Simulation summary

formula, system, method, remark, "slab energy in excess of the bulk crystal and free O2 at 0 K, divided by the total area of both surfaces [J/m2]", E_form from bulk monoclinic P21/c and free molecular O2 at 0 K [meV per cation]
unsupported 8-cation-layer (011) slab cleaved from ferroelectric o-Hf0.5Zr0.5O2 (Pca21), "polar c axis, alternating Hf and Zr planes, 3 O adsorbed as peroxide on each surface per 37 Å² cell", PBEsol on r²SCAN+rVV10 geometries, not checked against measurements; includes the effect of the field from its faces' net charge, 2.060, 657.6